Compound & Space group & System & Theory & Remark & Result \\
\hline
α-cristobalite SiO2(101) with 4.9 single silanols per nm² & - & band of the Si-O stretch of OH bonded to Si (mixed with the motion of the slab's own bonds; one mode per cell) at the reacting site after the step O-HfCl3* + H2S → O-HfCl2(SH)* + HCl (earlier: HfCl4 binds at O-H and loses Cl as HCl), 1.6 nm² cell & PBEsol & such values missed their lab check in r2SCAN+rVV10; the product may have lower forms & harmonic wavenumber 935 cm-1 \\
β-Si3N4 & P63/m & Mg on Si's site next to interstitial H, charge -1, C1 symmetry, local vibrational mode: the 2nd highest of 3 found about its light atoms, a bend or wag of H across its bond to N & PBEsol at r2SCAN's lattice & further local modes may be missing & harmonic wavenumber 1320 cm-1 \\
gaseous YI2 & - & name: yttrium diiodide & ωB97X-D3(BJ) & - & harmonic wavenumber (mode 1 of 3 in ascending order) 28 cm-1; harmonic wavenumber (mode 2 of 3 in ascending order) 188 cm-1; harmonic wavenumber (mode 3 of 3 in ascending order) 275 cm-1 \\
otherwise Cl-covered Si(001)-2×1 & - & band of the bend of SiH bonded to three Si (2 modes per cell) at the reacting site after the step H2Se(g) → SeH* + H* (at the two atoms of one dimer (bare Si and bare Si)), 2.4 nm² cell & PBEsol & the product may have lower forms & harmonic wavenumber (intensity-weighted mean) 576 cm-1 \\
InGaZnO4 & P2/m & Si on Ga's site next to Zn on Ga's site, Ga and Zn ordered in rows, charge 0, C1 symmetry, local vibrational mode: the 3rd highest of 4, mostly of atoms other than the defect's Si & HSE06 at r2SCAN's lattice & its lab check passed, but had no case like this & harmonic wavenumber 815 cm-1 \\
gaseous MoOBr2⁻ & - & doublet, anion of: dibromooxomolybdenum & ωB97X-D3(BJ) & - & harmonic wavenumber (mode 1 of 6 in ascending order) 63 cm-1; harmonic wavenumber (mode 2 of 6 in ascending order) 122 cm-1; harmonic wavenumber (mode 3 of 6 in ascending order) 169 cm-1; harmonic wavenumber (mode 4 of 6 in ascending order) 219 cm-1; harmonic wavenumber (mode 5 of 6 in ascending order) 302 cm-1; harmonic wavenumber (mode 6 of 6 in ascending order) 1068 cm-1 \\
4H-SiC & P6$_3$mc & phosphorus-hydrogen pair (P$_{\mathrm{Si}}$–H$_{\mathrm{i}}$), 4H polytype, charge 0, Cs symmetry, local vibrational mode: the 3rd highest of 5 & r²SCAN & - & harmonic wavenumber 1385 cm-1; harmonic wavenumber (D in place of the defect's H) 1021 cm-1 \\
corundum (Al$_2$O$_3$) & - & carbon-hafnium pair (CO–HfAl), charge -1, C1 symmetry, local vibrational mode: the 2nd highest of 2 & HSE06 at r2SCAN's lattice & its lab check passed, but had no case like this & harmonic wavenumber 932 cm-1 \\